DFT results

Task: estimate the r2SCAN+SOC result for monoclinic BaPtAuBiSb (010) (P2₁/m, no. 11) (9.6 Å film).
Answer: electronic density of states near the Fermi level (within about 0.2 eV) 0.412 states/eV per atom

Q: What does DFT-LDA give for the (0001) surface of Fe4CoGa2 (R-3m) (11.6 Å film)?
A: The electronic density of states near the Fermi level (within about 0.2 eV) is 0.897 states/eV per atom, the spin polarisation near the Fermi level is -10.90 % and the highest spin moment of any atom is 2.535 μ_B.